Relaxed structures from a DFT study of these cases:
- N on Si's site with added H near the interface of pseudomorphic Si0.75Ge0.25 on Si(001)
- N on Si's site near the interface of pseudomorphic Si0.75Ge0.25 on Si(001)

They can include metastable forms and reference structures, such as a clean host or a free molecule. Learned potentials proposed many of the starting structures, and made any amorphous part.

A periodic cell (Ge30HNSi209), relaxed in r2SCAN:
241
Lattice="12.174 0 0 0 12.174 0 0 0 32.9198" pbc="T T T"
Si 7.919 0.605 0.663
Si 11.564 1.858 0.675
Si 3.039 3.036 0.692
Si 6.678 4.29 0.666
Ge 10.332 5.484 0.69
Si 1.829 6.688 0.697
Si 5.473 7.93 0.688
Ge 9.122 9.136 0.697
Ge 0.632 10.312 0.678
Si 4.281 11.563 0.69
Si 2.407 4.853 2.05
Si 6.106 6.11 2.04
Ge 0.015 0.03 2.075
Si 3.666 1.216 2.06
Ge 7.311 2.447 2.064
Si 10.963 3.64 2.086
Si 9.749 7.313 2.108
Si 1.232 8.484 2.099
Si 4.862 9.741 2.075
Si 8.476 10.984 2.07
Si 5.472 1.802 3.449
Si 0.599 4.279 3.447
Ge 4.25 5.5 3.429
Si 7.91 6.712 3.429
Si 1.869 0.613 3.454
Si 9.162 3.032 3.465
Si 11.581 7.897 3.468
Si 3.043 9.14 3.458
Si 6.675 10.358 3.451
Ge 10.309 11.571 3.487
Si 6.09 0.008 4.833
Ge 8.533 4.88 4.848
Si 3.614 7.322 4.837
Si 7.297 8.521 4.785
Si 10.974 9.713 4.825
Si 2.468 10.978 4.819
Si 9.721 1.247 4.886
Ge 1.211 2.438 4.859
Ge 4.871 3.63 4.87
Si 0.005 6.08 4.851
Si 7.889 0.644 6.221
Si 1.824 6.686 6.224
Ge 5.482 7.888 6.204
Ge 9.136 9.084 6.202
Ge 0.621 10.371 6.221
Si 4.263 11.619 6.2
Si 11.537 1.828 6.266
Si 3.031 3.053 6.279
Si 6.708 4.256 6.261
Si 10.383 5.467 6.25
Si 0 0.031 7.645
Si 3.656 1.229 7.622
Si 7.305 2.442 7.623
Si 10.96 3.652 7.641
Si 2.431 4.88 7.626
Si 6.083 6.057 7.628
Si 9.724 7.252 7.621
Si 1.21 8.502 7.586
Ge 4.883 9.789 7.602
Ge 8.539 10.979 7.617
Si 1.834 0.634 8.997
Si 5.478 1.857 8.987
Si 9.127 3.033 9.003
Si 0.616 4.268 9.008
Si 4.263 5.448 8.994
Si 7.906 6.652 8.982
Ge 11.556 7.918 9.008
Ge 3.008 9.147 9.006
Si 6.711 10.358 9.008
Si 10.376 11.579 9.029
Ge 6.118 0.03 10.387
Si 9.732 1.216 10.379
Si 1.254 2.455 10.373
Si 4.868 3.648 10.392
Si 8.488 4.846 10.366
Si 0.026 6.078 10.394
Ge 3.661 7.272 10.416
Ge 7.316 8.507 10.388
Si 10.954 9.765 10.419
Si 2.38 10.99 10.383
Ge 10.321 5.51 11.749
Si 7.951 0.632 11.802
Ge 11.588 1.803 11.762
Si 3.049 3.054 11.775
Si 6.689 4.259 11.768
Si 1.81 6.675 11.803
Si 5.499 7.875 11.807
Si 9.139 9.165 11.793
Si 0.609 10.348 11.78
Ge 4.223 11.582 11.776
Si 7.322 2.457 13.148
Si 1.24 8.527 13.137
Si 3.619 1.242 13.172
Ge 10.951 3.663 13.2
Si 2.446 4.865 13.165
Si 6.094 6.064 13.176
Si 9.699 7.34 13.155
Ge 4.883 9.715 13.197
Si 8.533 10.977 13.173
Si 0.013 12.141 13.179
Si 1.83 0.578 14.54
Si 0.646 4.259 14.543
Si 4.261 5.475 14.547
Si 7.907 6.707 14.547
Ge 11.555 7.95 14.524
Si 10.358 11.566 14.541
Ge 5.486 1.828 14.559
Si 9.086 3.08 14.569
Si 3.021 9.108 14.566
Si 6.733 10.36 14.57
Ge 9.726 1.232 15.942
Ge 1.23 2.421 15.946
Si 8.499 4.899 15.942
Ge 0.017 6.076 15.945
Si 3.656 7.296 15.924
Si 7.316 8.527 15.927
Si 10.95 9.775 15.941
Si 2.435 10.943 15.92
Si 4.866 3.679 15.951
Si 6.103 12.147 15.96
Si 7.907 0.583 17.35
Si 3.071 3.051 17.339
Si 6.675 4.291 17.32
Si 10.326 5.472 17.315
Si 1.859 6.707 17.326
Si 5.48 7.921 17.285
Si 9.137 9.134 17.3
Si 0.611 10.358 17.297
Si 4.256 11.555 17.294
Si 11.563 1.84 17.355
Si 3.656 1.2 18.679
Si 7.298 2.445 18.658
Si 10.958 3.678 18.701
Si 2.439 4.881 18.691
Si 6.046 6.116 18.698
Si 9.739 7.309 18.664
Si 1.221 8.532 18.67
Si 4.874 9.737 18.659
Si 8.566 10.934 18.714
Si 0.002 12.168 18.683
Si 1.818 0.593 20.045
Si 5.478 1.842 20.025
Si 9.126 3.03 20.025
Si 7.906 6.702 20.019
Si 11.566 7.913 20.032
Si 3.046 9.15 20.028
Si 6.701 10.349 20.023
Si 0.623 4.295 20.066
Si 4.206 5.528 20.099
Si 10.419 11.51 20.106
Si 6.099 0.016 21.372
Si 9.749 1.2 21.381
Si 1.216 2.437 21.381
Si 4.857 3.67 21.39
Si 8.507 4.86 21.369
Si 0.003 6.134 21.439
Si 7.303 8.524 21.381
Si 2.426 10.933 21.419
Si 3.561 7.376 21.491
Si 11.076 9.674 21.513
Si 7.922 0.602 22.736
Si 11.578 1.785 22.73
Si 3.02 3.095 22.738
Si 6.691 4.266 22.74
Si 10.336 5.449 22.723
Si 5.476 7.936 22.744
Si 9.142 9.115 22.733
Si 4.272 11.594 22.719
Si 1.682 6.9 22.952
Si 0.819 10.133 23.017
Si 3.629 1.244 24.09
Si 7.304 2.432 24.089
Si 10.971 3.625 24.089
Si 2.412 4.942 24.108
Si 6.109 6.107 24.09
Si 9.812 7.303 24.069
N 1.111 8.316 24.09
Si 4.813 9.746 24.084
H 2.122 10.331 24.086
Si 8.505 10.938 24.089
Si 0.012 12.119 24.096
Si 11.809 7.919 25.226
Si 2.746 9.176 25.159
Si 5.469 1.829 25.44
Si 9.135 3.036 25.443
Si 4.267 5.496 25.444
Si 7.963 6.708 25.441
Si 6.661 10.336 25.443
Si 10.34 11.563 25.439
Si 1.809 0.623 25.461
Si 0.616 4.25 25.455
Si 0.036 6.122 26.742
Si 3.539 7.372 26.658
Si 11.054 9.702 26.69
Si 9.741 1.214 26.806
Si 1.22 2.44 26.819
Si 4.868 3.66 26.795
Si 8.527 4.869 26.795
Si 7.308 8.521 26.787
Si 2.414 10.929 26.758
Si 6.08 12.173 26.796
Si 10.363 5.512 28.115
Si 1.835 6.701 28.137
Si 5.409 7.939 28.062
Si 9.188 9.111 28.084
Si 0.615 10.354 28.148
Si 4.248 11.54 28.131
Si 7.908 0.609 28.153
Si 11.565 1.834 28.166
Si 3.051 3.05 28.163
Si 6.691 4.266 28.151
Si 0.004 0.002 29.513
Si 3.648 1.206 29.5
Si 7.299 2.438 29.514
Si 10.966 3.682 29.5
Si 2.438 4.882 29.511
Si 6.039 6.114 29.461
Si 9.74 7.31 29.494
Si 1.222 8.524 29.504
Si 4.873 9.729 29.492
Si 8.558 10.942 29.473
Si 7.88 6.714 30.827
Si 6.713 10.337 30.837
Si 1.83 0.608 30.876
Si 5.472 1.819 30.873
Si 9.129 3.06 30.86
Si 0.617 4.274 30.873
Si 4.256 5.488 30.876
Si 11.566 7.913 30.858
Si 3.055 9.125 30.867
Si 10.353 11.574 30.866
Si 9.745 1.23 32.231
Si 1.22 2.441 32.234
Si 4.856 3.652 32.237
Si 8.482 4.884 32.199
Si 0.017 6.103 32.231
Si 7.278 8.518 32.217
Si 10.956 9.739 32.206
Si 2.477 10.959 32.224
Si 6.101 12.162 32.221
Si 3.65 7.307 32.251

A periodic cell (Ge30HNSi209, charge +1, net moment 1 μB), relaxed in r2SCAN:
241
Lattice="12.174 0 0 0 12.174 0 0 0 32.9198" pbc="T T T"
Si 7.899 0.592 0.685
Si 11.553 1.851 0.689
Si 3.026 3.029 0.705
Si 6.659 4.275 0.68
Ge 10.321 5.476 0.705
Si 1.816 6.682 0.708
Si 5.453 7.922 0.707
Ge 9.104 9.132 0.709
Ge 0.614 10.308 0.693
Si 4.253 11.561 0.716
Si 6.092 6.1 2.05
Ge 0.004 0.026 2.089
Si 3.649 1.215 2.08
Ge 7.3 2.439 2.079
Si 10.956 3.634 2.098
Si 2.399 4.848 2.059
Si 9.738 7.308 2.116
Si 1.221 8.479 2.108
Si 4.846 9.736 2.089
Si 8.462 10.975 2.087
Ge 4.24 5.494 3.439
Si 7.9 6.705 3.433
Si 1.856 0.61 3.469
Si 5.462 1.796 3.461
Si 9.154 3.028 3.473
Si 0.593 4.275 3.455
Si 11.571 7.893 3.474
Si 3.031 9.134 3.468
Si 6.662 10.35 3.462
Ge 10.298 11.567 3.495
Si 6.085 0.002 4.84
Si 3.609 7.318 4.843
Si 7.29 8.513 4.791
Si 10.969 9.71 4.829
Si 2.462 10.975 4.827
Si 9.716 1.244 4.892
Ge 1.205 2.437 4.868
Ge 4.867 3.626 4.877
Ge 8.529 4.877 4.852
Si 0.001 6.078 4.855
Si 7.886 0.641 6.224
Si 1.82 6.683 6.226
Ge 5.477 7.884 6.207
Ge 9.132 9.08 6.203
Ge 0.616 10.367 6.224
Si 4.259 11.615 6.204
Si 11.532 1.826 6.27
Si 3.028 3.05 6.283
Si 6.706 4.253 6.263
Si 10.38 5.465 6.251
Si 0.001 0.03 7.643
Si 3.658 1.227 7.621
Si 7.306 2.441 7.622
Si 10.961 3.652 7.64
Si 2.432 4.879 7.625
Si 6.084 6.055 7.628
Si 9.725 7.251 7.62
Si 1.211 8.501 7.585
Ge 4.884 9.786 7.602
Ge 8.54 10.977 7.614
Si 1.837 0.631 8.992
Si 5.48 1.856 8.983
Si 9.13 3.034 8.999
Si 0.618 4.267 9.004
Si 4.266 5.447 8.991
Si 7.909 6.653 8.979
Ge 11.559 7.917 9.004
Ge 3.01 9.146 9.003
Si 6.714 10.357 9.003
Si 10.379 11.577 9.024
Ge 6.125 0.03 10.379
Si 9.739 1.216 10.37
Si 1.263 2.455 10.363
Si 4.876 3.649 10.385
Si 8.495 4.848 10.358
Si 0.034 6.079 10.386
Ge 3.668 7.272 10.41
Ge 7.325 8.51 10.381
Si 10.962 9.765 10.412
Si 2.387 10.99 10.377
Ge 11.6 1.801 11.747
Ge 10.331 5.512 11.737
Si 7.96 0.633 11.79
Si 3.057 3.056 11.764
Si 6.698 4.261 11.757
Si 1.819 6.676 11.794
Si 5.509 7.879 11.796
Si 9.149 9.168 11.783
Si 0.616 10.347 11.771
Ge 4.231 11.583 11.765
Si 7.336 2.459 13.132
Si 9.713 7.343 13.142
Si 1.254 8.529 13.126
Si 3.631 1.244 13.157
Ge 10.97 3.664 13.178
Si 2.461 4.867 13.153
Si 6.11 6.069 13.161
Ge 4.895 9.719 13.184
Si 8.548 10.982 13.161
Si 0.024 12.142 13.166
Si 1.843 0.58 14.522
Ge 5.498 1.833 14.538
Si 9.109 3.078 14.542
Si 0.661 4.261 14.527
Si 4.279 5.481 14.527
Si 7.924 6.708 14.529
Ge 11.57 7.953 14.511
Si 10.372 11.572 14.53
Si 3.036 9.111 14.552
Si 6.749 10.366 14.552
Ge 9.745 1.241 15.93
Ge 1.245 2.422 15.925
Si 4.889 3.688 15.927
Si 8.533 4.895 15.909
Ge 0.036 6.08 15.928
Si 3.676 7.299 15.905
Si 7.336 8.533 15.902
Si 10.967 9.78 15.926
Si 2.453 10.949 15.901
Si 6.122 12.157 15.936
Si 7.921 0.593 17.331
Si 11.582 1.855 17.344
Si 3.089 3.062 17.303
Si 6.72 4.278 17.279
Si 10.348 5.473 17.296
Si 1.881 6.709 17.305
Si 5.506 7.923 17.257
Si 9.152 9.138 17.28
Si 0.629 10.369 17.277
Si 4.277 11.565 17.267
Si 3.691 1.223 18.639
Si 6.115 6.106 18.635
Si 9.755 7.31 18.637
Si 1.247 8.542 18.64
Si 4.905 9.747 18.625
Si 0.021 0.006 18.663
Si 7.325 2.45 18.651
Si 10.983 3.694 18.7
Si 2.457 4.88 18.668
Si 8.573 10.94 18.686
Si 1.847 0.651 19.994
Si 5.5 1.84 20.013
Si 9.152 3.041 20.023
Si 4.295 5.478 19.997
Si 7.937 6.7 20.004
Si 11.587 7.917 19.988
Si 3.08 9.155 19.988
Si 6.719 10.349 20.009
Si 0.645 4.323 20.075
Si 10.417 11.537 20.07
Si 3.696 7.315 21.34
Si 2.471 10.998 21.339
Si 6.117 0.011 21.359
Si 9.762 1.205 21.379
Si 1.231 2.454 21.383
Si 4.885 3.668 21.375
Si 8.54 4.872 21.37
Si 0.024 6.184 21.448
Si 7.336 8.526 21.362
Si 11.038 9.672 21.443
Si 7.931 0.606 22.732
Si 11.602 1.754 22.734
Si 3.03 3.135 22.731
Si 6.711 4.27 22.733
Si 10.364 5.457 22.744
Si 5.507 7.933 22.722
Si 9.153 9.109 22.744
Si 4.281 11.618 22.718
Si 1.865 6.916 22.794
Si 0.771 10.207 22.791
H 2.699 9.022 22.984
N 1.9 8.757 23.578
Si 3.643 1.276 24.082
Si 7.31 2.434 24.087
Si 10.973 3.605 24.09
Si 2.4 4.987 24.118
Si 6.077 6.093 24.086
Si 9.716 7.271 24.1
Si 4.903 9.777 24.078
Si 8.535 10.948 24.085
Si 0.045 12.07 24.117
Si 2.949 9.109 25.242
Si 1.829 0.632 25.446
Si 5.478 1.833 25.443
Si 9.132 3.033 25.449
Si 4.261 5.473 25.45
Si 0.594 4.27 25.456
Si 7.888 6.682 25.465
Si 11.438 7.866 25.545
Si 6.713 10.356 25.459
Si 10.348 11.549 25.459
Si 3.555 7.316 26.715
Si 2.364 10.907 26.716
Si 6.068 -0.001 26.802
Si 9.731 1.209 26.811
Si 1.205 2.444 26.813
Si 4.857 3.645 26.809
Si 8.505 4.853 26.812
Si 12.14 6.064 26.837
Si 7.281 8.516 26.808
Si 10.917 9.734 26.834
Si 5.404 7.932 28.106
Si 4.218 11.513 28.108
Si 7.893 0.604 28.168
Si 11.552 1.828 28.172
Si 3.032 3.038 28.167
Si 6.674 4.253 28.17
Si 10.307 5.461 28.192
Si 1.798 6.693 28.162
Si 9.087 9.123 28.193
Si 0.585 10.337 28.16
Si 3.622 1.183 29.494
Si 7.281 2.425 29.532
Si 10.936 3.641 29.549
Si 2.423 4.869 29.522
Si 6.031 6.097 29.487
Si 9.709 7.296 29.536
Si 1.202 8.519 29.526
Si 4.842 9.729 29.509
Si 8.495 10.962 29.541
Si 12.166 12.17 29.521
Si 1.813 0.6 30.887
Si 5.447 1.8 30.876
Si 9.101 3.031 30.898
Si 0.6 4.263 30.889
Si 4.238 5.477 30.89
Si 7.858 6.7 30.866
Si 11.546 7.905 30.88
Si 3.033 9.12 30.887
Si 6.661 10.344 30.884
Si 10.337 11.569 30.882
Si 1.209 2.433 32.248
Si 4.838 3.638 32.243
Si 8.466 4.868 32.226
Si 0.004 6.095 32.245
Si 7.253 8.514 32.239
Si 10.939 9.734 32.222
Si 2.457 10.956 32.24
Si 9.729 1.211 32.261
Si 3.634 7.3 32.264
Si 6.065 12.165 32.256

A periodic cell (Ge30HNSi209, charge +2), relaxed in r2SCAN:
241
Lattice="12.174 0 0 0 12.174 0 0 0 32.9198" pbc="T T T"
Si 7.903 0.595 0.679
Si 11.555 1.851 0.687
Si 3.027 3.027 0.702
Si 6.66 4.273 0.678
Ge 10.323 5.475 0.705
Si 1.817 6.68 0.707
Si 5.453 7.92 0.705
Ge 9.106 9.13 0.709
Ge 0.617 10.307 0.692
Si 4.257 11.56 0.712
Si 6.096 6.098 2.048
Ge 0.008 0.025 2.087
Si 3.655 1.214 2.077
Ge 7.305 2.438 2.077
Si 10.96 3.633 2.096
Si 2.402 4.845 2.057
Si 9.741 7.305 2.116
Si 1.225 8.477 2.106
Si 4.85 9.735 2.087
Si 8.468 10.975 2.084
Ge 4.241 5.495 3.435
Si 7.901 6.706 3.431
Si 1.859 0.612 3.465
Si 5.465 1.798 3.458
Si 9.156 3.03 3.47
Si 0.594 4.276 3.453
Si 11.572 7.895 3.471
Si 3.033 9.136 3.464
Si 6.665 10.354 3.457
Ge 10.301 11.569 3.493
Si 6.089 0.003 4.84
Si 3.611 7.318 4.84
Si 7.295 8.514 4.788
Si 10.973 9.71 4.828
Si 2.465 10.975 4.826
Si 9.721 1.245 4.891
Ge 1.209 2.438 4.866
Ge 4.87 3.627 4.875
Ge 8.531 4.877 4.851
Si 0.004 6.078 4.853
Si 7.888 0.645 6.222
Si 10.38 5.469 6.248
Si 1.821 6.686 6.223
Ge 5.478 7.889 6.202
Ge 9.134 9.085 6.199
Ge 0.618 10.372 6.222
Si 4.261 11.619 6.2
Si 11.535 1.831 6.267
Si 3.029 3.054 6.28
Si 6.706 4.258 6.26
Si 0.004 0.033 7.644
Si 3.662 1.23 7.621
Si 7.309 2.444 7.623
Si 10.963 3.656 7.64
Si 2.433 4.882 7.625
Si 6.085 6.059 7.627
Si 9.727 7.254 7.62
Si 1.213 8.503 7.586
Ge 4.886 9.788 7.603
Ge 8.544 10.98 7.615
Si 1.839 0.637 8.99
Si 5.481 1.862 8.982
Si 9.131 3.04 8.997
Si 0.618 4.272 9.003
Si 4.266 5.453 8.989
Si 7.909 6.66 8.976
Ge 11.559 7.922 9.003
Ge 3.01 9.151 9.001
Si 6.715 10.363 9.001
Si 10.38 11.583 9.023
Ge 6.126 0.034 10.382
Si 9.741 1.222 10.372
Si 1.263 2.459 10.365
Si 4.877 3.654 10.387
Si 8.496 4.854 10.36
Si 0.034 6.082 10.389
Ge 3.668 7.276 10.413
Ge 7.325 8.514 10.384
Si 10.962 9.77 10.414
Si 2.389 10.994 10.38
Ge 11.6 1.806 11.748
Ge 10.33 5.516 11.739
Si 7.96 0.638 11.791
Si 3.057 3.061 11.765
Si 6.698 4.266 11.758
Si 1.818 6.681 11.795
Si 5.508 7.883 11.797
Si 9.15 9.172 11.784
Si 0.616 10.353 11.772
Ge 4.232 11.588 11.767
Si 7.336 2.464 13.135
Si 9.712 7.346 13.146
Si 1.252 8.534 13.129
Si 3.632 1.25 13.16
Ge 10.97 3.667 13.182
Si 2.46 4.872 13.155
Si 6.109 6.073 13.164
Ge 4.895 9.723 13.188
Si 8.548 10.986 13.164
Si 0.025 12.147 13.17
Si 1.843 0.585 14.524
Ge 5.498 1.837 14.54
Si 9.108 3.082 14.544
Si 0.66 4.265 14.528
Si 4.278 5.484 14.529
Si 7.923 6.711 14.532
Ge 11.569 7.955 14.512
Si 10.372 11.575 14.532
Si 3.035 9.114 14.553
Si 6.749 10.369 14.553
Ge 9.745 1.244 15.933
Ge 1.245 2.426 15.928
Si 4.888 3.691 15.929
Si 8.531 4.897 15.913
Ge 0.034 6.083 15.931
Si 3.675 7.302 15.907
Si 7.333 8.535 15.906
Si 10.966 9.783 15.928
Si 2.453 10.953 15.903
Si 6.122 12.159 15.938
Si 7.92 0.595 17.332
Si 11.582 1.857 17.345
Si 3.088 3.064 17.306
Si 6.718 4.279 17.282
Si 10.346 5.473 17.298
Si 1.88 6.71 17.306
Si 5.504 7.924 17.259
Si 9.152 9.139 17.281
Si 0.628 10.37 17.278
Si 4.276 11.565 17.268
Si 3.69 1.223 18.64
Si 6.112 6.107 18.637
Si 9.752 7.311 18.639
Si 1.246 8.543 18.64
Si 4.902 9.748 18.627
Si 0.021 0.006 18.664
Si 7.324 2.45 18.652
Si 10.982 3.696 18.702
Si 2.455 4.881 18.669
Si 8.572 10.941 18.687
Si 1.846 0.65 19.996
Si 5.498 1.838 20.014
Si 9.15 3.038 20.022
Si 4.293 5.477 20
Si 7.935 6.698 20.005
Si 11.586 7.915 19.988
Si 3.076 9.152 19.992
Si 6.717 10.347 20.008
Si 0.645 4.324 20.076
Si 10.416 11.535 20.071
Si 3.688 7.311 21.343
Si 2.463 10.995 21.341
Si 6.113 0.007 21.359
Si 9.76 1.202 21.378
Si 1.229 2.454 21.383
Si 4.884 3.666 21.376
Si 8.537 4.868 21.369
Si 0.022 6.184 21.449
Si 7.329 8.524 21.361
Si 11.034 9.668 21.443
Si 7.928 0.603 22.731
Si 11.6 1.751 22.732
Si 3.029 3.132 22.73
Si 6.71 4.265 22.732
Si 10.362 5.45 22.741
Si 5.5 7.931 22.723
Si 9.146 9.108 22.742
Si 4.274 11.612 22.72
Si 1.857 6.916 22.803
Si 0.763 10.201 22.798
H 2.7 9.023 22.987
N 1.901 8.757 23.583
Si 3.641 1.272 24.081
Si 7.307 2.429 24.086
Si 10.97 3.6 24.089
Si 2.399 4.983 24.118
Si 6.075 6.09 24.082
Si 9.714 7.266 24.09
Si 4.902 9.774 24.081
Si 8.531 10.945 24.085
Si 0.042 12.068 24.117
Si 2.944 9.105 25.244
Si 1.826 0.628 25.445
Si 5.475 1.827 25.442
Si 9.13 3.026 25.447
Si 0.592 4.261 25.453
Si 4.26 5.468 25.451
Si 7.883 6.677 25.47
Si 6.711 10.354 25.46
Si 10.343 11.546 25.457
Si 11.405 7.85 25.562
Si 3.555 7.308 26.715
Si 2.362 10.905 26.716
Si 9.729 1.204 26.811
Si 1.204 2.438 26.813
Si 4.858 3.639 26.808
Si 8.506 4.846 26.807
Si 12.15 6.061 26.83
Si 7.28 8.512 26.806
Si 10.922 9.729 26.828
Si 6.066 12.17 26.803
Si 5.401 7.927 28.108
Si 4.216 11.51 28.108
Si 7.891 0.601 28.167
Si 11.552 1.822 28.171
Si 3.032 3.034 28.165
Si 6.672 4.248 28.169
Si 10.301 5.462 28.19
Si 1.8 6.689 28.166
Si 9.081 9.113 28.197
Si 0.586 10.333 28.163
Si 3.623 1.179 29.493
Si 7.283 2.423 29.53
Si 10.944 3.638 29.544
Si 2.426 4.862 29.522
Si 6.035 6.093 29.485
Si 9.715 7.293 29.538
Si 1.203 8.515 29.527
Si 4.843 9.727 29.507
Si 8.498 10.96 29.539
Si 12.165 12.165 29.523
Si 1.814 0.598 30.885
Si 5.447 1.798 30.874
Si 9.102 3.034 30.893
Si 0.602 4.26 30.889
Si 4.239 5.473 30.889
Si 7.857 6.696 30.869
Si 11.548 7.903 30.883
Si 3.034 9.117 30.888
Si 6.662 10.338 30.882
Si 10.337 11.565 30.883
Si 1.212 2.429 32.247
Si 4.843 3.634 32.241
Si 8.472 4.866 32.225
Si 0.007 6.09 32.245
Si 7.257 8.512 32.239
Si 10.941 9.731 32.224
Si 2.46 10.953 32.239
Si 9.735 1.212 32.256
Si 3.638 7.295 32.262
Si 6.071 12.163 32.253
